First-principles data

| compound | space group | case | experimental value | method | result |
|---|---|---|---|---|---|
| CuAu-ordered Ga<sub>0.5</sub>Al<sub>0.5</sub>N | - | Mg<sub>Al</sub>, 1-in-8 replacement | - | PBE | lattice constant a 3.184 Å; lattice constant c 4.480 Å; mean distance from the doped site to its 4 nearest neighbours 2.057 Å; change in volume per atom 1.446 % |
| chalcopyrite AgGaS2 | I-42d | Zn substituting for Ga, 1 in 8 | - | PBE | lattice constant a 5.776 Å; lattice constant c 10.68 Å; mean distance from the doped site to its 4 nearest neighbours 2.344 Å; change in volume per atom -0.360 % |
| cubic InBTeF<sub>4</sub> | F-43m | As<sub>Te</sub>, 1-in-4 replacement | - | PBE | lattice constant a 7.708 Å; mean distance from the doped site to its 20 nearest neighbours 3.153 Å; change in volume per atom -0.588 % |
| SrZn2As2 | P-3m1 | Si substituting for As, 1 in 12 | - | PBE | lattice constant a 4.251 Å; lattice constant c 7.321 Å; mean distance from the doped site to its 4 nearest neighbours 2.479 Å; change in volume per atom -0.300 % |
| hexagonal Re<sub>7</sub>B<sub>3</sub> | P6<sub>3</sub>mc | - | a = 7.504 Å (hexagonal) | PBEsol | lattice constant a 7.486 Å; lattice constant c 4.883 Å |
| monoclinic ordered Ta<sub>0.25</sub>Nb<sub>0.75</sub>P | C2 | O<sub>P</sub> (site 3 of 3), 1-in-16 replacement | - | r2SCAN | lattice constant a 4.686 Å; lattice constant b 11.37 Å; lattice constant c 4.685 Å; mean distance from the doped site to its 6 nearest neighbours 2.454 Å; change in volume per atom -1.761 % |
| PdNiAuAg | Cm | Cu substituting for Pd, 11.1% Cu | - | PBE | lattice constant a 9.378 Å; lattice constant b 2.825 Å; lattice constant c 4.772 Å; mean distance from the doped site to its 12 nearest neighbours 2.761 Å; change in volume per atom -0.646 % |
| trigonal InGa<sub>2</sub>N<sub>3</sub> | P3m1 | O<sub>N</sub> (site 2 of 6), 1-in-18 replacement | - | PBE | lattice constant a 3.344 Å; lattice constant c 16.48 Å; mean distance from the doped site to its 4 nearest neighbours 2.106 Å; change in volume per atom 1.015 % |